* amorphous HfO2 film on amorphous InGa3Zn2O8, In atom (bonded to 3 O at 2.04 to 2.13 Å and 1 N at 2.31 Å; bonded to the added N; 5.9 Å into the amorphous InGa3Zn2O8 from the other interface) at an O vacancy with added N (charge +1; 6.7 Å into the amorphous InGa3Zn2O8 from the interface) in a stack: HSE06 ΔSCF (remark: atoms' shifts narrowly missed their lab check; one small model of the interface; includes a wider rearrangement of the stack) In 3d CLS vs. mean BE inside defect-free a-InGa3Zn2O8 0.31 eV
* amorphous In-Ga-Zn-O (In:Ga:Zn = 1:4:1), In atom (with a share of the trapped electrons; neighbours O at 2.21, 2.22, 2.24 and 2.29 Å; nearest metal Ga at 2.71 Å; 1.19 Å from the defect) at an O vacancy (charge 0; the missing O was bonded to 1 In and 2 Ga; nearest metals In at 1.2 Å, Ga at 1.6 Å, Ga at 3.2 Å, Ga at 3.3 Å and Ga at 3.4 Å): r²SCAN ΔSCF (remark: not checked against measurements; a learned potential made the glass; includes a lasting rearrangement of the glass) In 3d core-level binding energy shift relative to the In average in the defect-free film -0.36 eV
* amorphous In-Ga-Zn-O (In:Ga:Zn = 1:3:6), In atom (neighbours O at 2.11, 2.12, 2.21, 2.21, 2.27 and 2.32 Å; nearest metal Ga at 3.02 Å), undefected host, quenched structure no. 6: r²SCAN ΔSCF (remark: not checked against measurements; a learned potential made the glass) In 3d core-level binding energy shift relative to the In average in the defect-free film -0.25 eV
* amorphous In-Ga-Zn-O (In:Ga:Zn = 3:2:1), In atom (neighbours O at 2.02, 2.03, 2.06 and 2.14 Å; nearest metal In at 3.22 Å; 2.37 Å from the defect) at an O vacancy (charge +2; the missing O was bonded to 4 In; nearest metals In at 2.2 Å, In at 2.4 Å, In at 2.5 Å, In at 2.5 Å and In at 3.0 Å): r²SCAN ΔSCF (remark: not checked against measurements; a learned potential made the glass; without the cell's charged background, about 0.2 eV higher per unit of positive charge) In 3d core-level binding energy shift relative to the In average in the defect-free film 0.48 eV
* amorphous In-Zn oxide (In:Zn = 1:2), In atom (neighbours O at 2.08, 2.10, 2.12, 2.14 and 2.35 Å; nearest metal Zn at 3.00 Å; 2.36 Å from the defect) at an O vacancy (charge +2; the missing O was bonded to 2 In and 2 Zn; nearest metals In at 2.4 Å, Zn at 2.5 Å, Zn at 2.7 Å, In at 2.8 Å and Zn at 2.9 Å): HSE06 ΔSCF on r²SCAN geometries (remark: not checked against measurements; a learned potential made the glass; includes a lasting rearrangement of the glass; without the cell's charged background, about 0.2 eV higher per unit of positive charge) In 3d core-level binding energy shift relative to the In average in the defect-free film 0.50 eV
* amorphous InGaO_x (In/Ga = 2/1), In atom (with a share of the trapped electrons; neighbours O at 2.15, 2.15, 2.23, 2.25 and 2.33 Å; nearest metal In at 3.07 Å; 2.63 Å from the defect) at interstitial H (charge -1; as a hydroxyl; nearest metals In at 2.6 Å, In at 2.6 Å, Ga at 2.8 Å, Ga at 2.9 Å and In at 2.9 Å): LAK ΔSCF on r²SCAN geometries (remark: not checked against measurements; a learned potential made the glass; it may ionize in a larger cell; metals trap two of the electrons, and in HSE06 such forms are almost never as stable as charge +1; includes a lasting rearrangement of the glass; without the cell's charged background, about 0.2 eV higher per unit of positive charge) In 3d core-level binding energy shift relative to the In average in the defect-free film -0.59 eV
* amorphous In-Ga oxide (In:Ga = 3:1), In atom (with a share of the trapped electrons; neighbours O at 2.12, 2.18, 2.18, 2.30 and 2.45 Å; nearest metal Ga at 3.12 Å; 2.07 Å from the defect) at an O vacancy (charge 0; the missing O was bonded to 2 In and 1 Ga; nearest metals In at 1.9 Å, In at 2.1 Å, Ga at 2.1 Å, In at 3.4 Å and In at 3.5 Å): r²SCAN ΔSCF (remark: not checked against measurements; a learned potential made the glass; it may ionize in a larger cell) In 3d core-level binding energy shift relative to the In average in the defect-free film -0.26 eV
* amorphous In-Ga-Zn-O (In:Ga:Zn = 3:1:1), In atom (with a share of the trapped electrons; neighbours O at 2.13, 2.24, 2.25, 2.26 and 2.31 Å; nearest metal In at 2.89 Å; 2.47 Å from the defect) at an O vacancy holding one H (charge -1; as H on metal; the missing O was bonded to 4 In; nearest metals In at 2.1 Å, In at 2.1 Å, In at 2.5 Å, In at 2.6 Å and In at 2.8 Å): HSE06 ΔSCF on r²SCAN geometries (remark: not checked against measurements; a learned potential made the glass; it may ionize in a larger cell; metals trap two of the electrons, and in HSE06 such forms are almost never as stable as charge +1; without the cell's charged background, about 0.2 eV higher per unit of positive charge) In 3d core-level binding energy shift relative to the In average in the defect-free film -0.47 eV
* diamond-cubic Ge (Fd-3m), In on Ge's site next to P on Ge's site, at the measured lattice, charge 0, atom: In with 1 P at 2.56 Å and 3 Ge at 2.56 Å, part of the defect: PBEsol ΔSCF on r²SCAN geometries (remark: such values missed their lab check, which had only other elements; one k-point can split like atoms by about 0.3 eV) In 3d XPS chemical shift vs. In on the Ge site (q = -1) 0.48 eV
* amorphous In-Ga-Zn-O (In:Ga:Zn = 1:3:2), In atom (with a share of the trapped electrons; neighbours O at 2.12, 2.14, 2.21 and 2.33 Å; nearest metal In at 2.91 Å; 1.77 Å from the defect) at an O vacancy (charge 0; the missing O was bonded to 2 In and 1 Ga; nearest metals In at 1.3 Å, In at 1.8 Å, Ga at 2.9 Å, Zn at 3.3 Å and Zn at 3.5 Å): HSE06 ΔSCF on r²SCAN geometries (remark: not checked against measurements; a learned potential made the glass) In 3d core-level binding energy shift relative to the In average in the defect-free film -0.27 eV
* amorphous SiO2 on amorphous InGaZnO4, In atom (bonded to 5 O at 2.09 to 2.17 Å and 1 F at 2.21 Å; bonded to the added F; 4.4 Å into the amorphous InGaZnO4 from the interface) at an O vacancy with added H and F (charge +2; 2.9 Å into the amorphous InGaZnO4 from the interface) in a stack: PBEsol ΔSCF on HSE06 geometries (remark: atoms' shifts narrowly missed their lab check; one small model of the interface; includes a wider rearrangement of the stack) defect-induced shift in the In 3d binding energy of the same atom 0.48 eV, In 3d initial-state shift referenced to the same atom without the defect 0.48 eV, final-state component of the In 3d CLS vs. the same atom in the defect-free cell 0.00 eV
* amorphous InGaO_x (In/Ga = 1/1), In atom (neighbours O at 2.12, 2.15, 2.19, 2.20 and 2.39 Å; H at 1.80 Å; nearest metal In at 3.27 Å; 1.8 Å from the defect) at interstitial H (charge -1; as H on metal; nearest metals In at 1.8 Å, In at 2.1 Å, In at 3.1 Å, Ga at 3.3 Å and Ga at 3.3 Å): LAK ΔSCF on r²SCAN geometries (remark: not checked against measurements; a learned potential made the glass; usually not the lowest form at this charge; includes a lasting rearrangement of the glass; without the cell's charged background, about 0.2 eV higher per unit of positive charge) In 3d core-level binding energy shift relative to the In average in the defect-free film -0.37 eV
* amorphous In-Zn oxide (In:Zn = 2:1), In atom (with a share of the trapped electrons; neighbours O at 2.07, 2.11 and 2.15 Å; nearest metal In at 2.94 Å; 3.76 Å from the defect) at an O vacancy holding one H (charge -1; as H on metal; the missing O was bonded to 3 In and 1 Zn; nearest metals In at 1.8 Å, In at 2.3 Å, Zn at 2.7 Å, In at 3.7 Å and In at 3.8 Å): LAK ΔSCF on r²SCAN geometries (remark: not checked against measurements; a learned potential made the glass; it may ionize in a larger cell; metals trap two of the electrons, and in HSE06 such forms are almost never as stable as charge +1; without the cell's charged background, about 0.2 eV higher per unit of positive charge) In 3d core-level binding energy shift relative to the In average in the defect-free film -0.65 eV
* amorphous In-Ga-Zn-O (In:Ga:Zn = 5:1:6), In atom (neighbours O at 2.11, 2.16, 2.18, 2.18 and 2.37 Å; H at 1.83 Å; nearest metal Zn at 3.09 Å; 1.83 Å from the defect) at interstitial H (charge -1; as H on metal; nearest metals In at 1.8 Å, Ga at 2.2 Å, Zn at 2.6 Å, Zn at 2.7 Å and Ga at 2.9 Å): r²SCAN ΔSCF (remark: not checked against measurements; a learned potential made the glass; usually not the lowest form at this charge; without the cell's charged background, about 0.2 eV higher per unit of positive charge) In 3d core-level binding energy shift relative to the In average in the defect-free film -0.16 eV
* amorphous In-Ga-Zn-O (In:Ga:Zn = 10:1:1), In atom (with a share of the trapped electrons; neighbours O at 2.17, 2.21, 2.34, 2.51 and 2.58 Å; nearest metal In at 3.06 Å; 2.91 Å from the defect) at interstitial H (charge -1; as a hydroxyl; nearest metals In at 2.3 Å, Zn at 2.4 Å, In at 2.5 Å, In at 2.7 Å and In at 2.9 Å): LAK ΔSCF on r²SCAN geometries (remark: not checked against measurements; a learned potential made the glass; it may ionize in a larger cell; metals trap two of the electrons, and in HSE06 such forms are almost never as stable as charge +1; includes a lasting rearrangement of the glass; without the cell's charged background, about 0.2 eV higher per unit of positive charge) In 3d core-level binding energy shift relative to the In average in the defect-free film -0.62 eV
* amorphous In-Ga-Zn oxide (In:Ga:Zn = 2:1:2), In atom (with a share of the trapped electrons; neighbours O at 2.12, 2.22 and 2.29 Å; nearest metal Ga at 2.73 Å; 1.62 Å from the defect) at an O vacancy holding one H (charge -1; as H on metal; the missing O was bonded to 2 In and 1 Ga; nearest metals Ga at 1.6 Å, In at 1.6 Å, In at 2.8 Å, Ga at 3.2 Å and Zn at 3.5 Å): HSE06 ΔSCF on r²SCAN geometries (remark: not checked against measurements; a learned potential made the glass; it may ionize in a larger cell; metals trap two of the electrons, and in HSE06 such forms are almost never as stable as charge +1; without the cell's charged background, about 0.2 eV higher per unit of positive charge) In 3d core-level binding energy shift relative to the In average in the defect-free film -0.32 eV